Simulation summary

orthorhombic Co₂FeGe₂ in Pmma, (100) surface plane, outermost layer Fe (out of FeCo), subsurface CoGe₂
functional: r²SCAN
workfunction: 4.0 eV

V2P in Pnma, (001) surface, ending in V over P
functional: r²SCAN
workfunction: 4.5 eV

orthorhombic InCuTi in Cmcm, (110) surface plane, outermost layer In, subsurface Cu
functional: r²SCAN
workfunction: 4.4 eV

monoclinic IrRh₃Ge₄ in Pm, (10-1) surface plane, outermost layer Ge, subsurface Ge and 2 Rh
functional: r²SCAN
workfunction: 4.8 eV

monoclinic Sc₆S₅ in C2/m, (001) surface plane, outermost layer half a layer of S, subsurface 3 Sc
functional: r²SCAN
workfunction: 4.3 eV

orthorhombic Ru₅Sc₆Si in Cmmm, (001) surface plane, outermost layer Ru₂Si, subsurface 3 Sc
functional: r²SCAN
workfunction: 4.5 eV

ZrCuGa in P63/mmc, (0001) surface, ending in CuGa over Zr
functional: r²SCAN
workfunction: 4.8 eV

cubic GaAuTi₆ in Pm-3, (110) surface plane, outermost layer 2 Ti, subsurface AuGa
functional: r²SCAN
workfunction: 3.5 eV

tetragonal Cu₉BaGe₄ in I4/mcm, (110) surface plane, outermost layer half a layer of Ba, subsurface CuGe
functional: r²SCAN
workfunction: 3.0 eV

orthorhombic Zr₂As₂TeSe in Imm2, (010) surface plane, outermost layer As, subsurface Zr₂TeSe
functional: r²SCAN
workfunction: 5.1 eV

rhombohedral In₂Zr₅C₃ in R-3m, (0001) surface plane, outermost layer Zr, subsurface C
functional: r²SCAN
workfunction: 4.5 eV

tetragonal Pd₂Fe in I4/mmm, (103) surface plane, outermost layer Pd2Fe, subsurface Pd2Fe
functional: r²SCAN
workfunction: 4.7 eV

tetragonal Sn₂Ag₂Ba in I4/mmm, (101) surface plane, outermost layer Ba, subsurface Ag
functional: r²SCAN
workfunction: 1.9 eV

hexagonal CrN in P6₃/mmc, (10-11) surface plane, outermost layer CrN, subsurface N
functional: r²SCAN
workfunction: 4.8 eV

Al8Si in I4/mmm, (110) surface, ending in Al2Si over 3 Al
functional: r²SCAN
workfunction: 4.4 eV

orthorhombic Ir₂Fe in Cmcm, (001) surface plane, outermost layer Ir2Fe, subsurface Ir2Fe
functional: r²SCAN
workfunction: 5.3 eV

cubic GaSi₂₃ in Pm-3n, (100) surface plane, outermost layer Ga (out of GaSi₆), subsurface 2 Si
functional: r²SCAN
workfunction: 4.6 eV

Ba4Ag3Ga in Pmm2, (100) surface, ending in Ba2Ag2 over Ba2AgGa
functional: r²SCAN
workfunction: 2.6 eV

BaCa14Mg in Amm2, (100) surface, ending in 4 Ca over Ca
functional: r²SCAN
workfunction: 3.0 eV

2-MnP4 in P-1, (100) surface, ending in P over P and P
functional: r²SCAN
workfunction: 5.4 eV

orthorhombic InNi₂Gd₂ in Cmmm, (010) surface plane, outermost layer half a layer of In, subsurface Gd
functional: r²SCAN
workfunction: 3.7 eV

CaCr2P2 in I4/mmm, (101) surface, ending in P over Cr
functional: r²SCAN
workfunction: 4.5 eV

rhombohedral Al₄Hf₂C₅ in R-3m, (10-11) surface plane, outermost layer half a layer of Hf, subsurface Hf
functional: r²SCAN
workfunction: 3.8 eV

orthorhombic UTeS in Pnma, (100) surface plane, outermost layer U, subsurface S
functional: r²SCAN
workfunction: 3.9 eV

Ag3VSe2S2 in Cmm2, (201) surface, ending in 2 S over V
functional: r2SCAN+rVV10
workfunction: 5.7 eV

rhombohedral ZnGeAs₂ in R3m, (10-11) surface plane, outermost layer As, subsurface Ge
functional: r²SCAN
workfunction: 5.2 eV

NbSiSb in P4/nmm, (100) surface, ending in half a plane of NbSiSb over NbSiSb
functional: r²SCAN
workfunction: 4.5 eV

orthorhombic LaAsTe in Pnma, (102) surface plane, outermost layer half a layer of As, subsurface Te
functional: r2SCAN+rVV10
workfunction: 4.2 eV

Sr2Rh3Ir in R-3m, (0001) surface, ending in half a plane of Ir over Sr
functional: r²SCAN
workfunction: 2.4 eV

orthorhombic GaTb in Cmcm, (110) surface plane, outermost layer Tb, subsurface Ga
functional: r²SCAN
workfunction: 2.3 eV

Hf2InC MAX phase in P63/mmc, (0001) surface, ending in In over Hf
functional: r²SCAN
workfunction: 4.1 eV

tetragonal Ga₆AuCa in P4/mmm, (100) surface plane, outermost layer 4 Ga, subsurface CaAuGa₂
functional: r²SCAN
workfunction: 4.6 eV